HfMoN2 (P-6) by PBE → density of states within about 0.4 eV of the Fermi level 0.192 states/eV per atom
Hg5Zn3S4Se4 (No. 8) by PET-MAD-S 1.6 (machine-learned potential) → shear modulus (Hill average) 17.36 GPa, Young's modulus (Hill average) 47.10 GPa, Poisson's ratio (Hill average) 0.357, longitudinal speed of sound in a polycrystal 3.392 km/s, transverse speed of sound in a polycrystal 1.602 km/s, elastic Debye temperature 183.0 K